Calculated properties

[r2SCAN+rVV10] CsBaBi (#62): bulk modulus = 17 GPa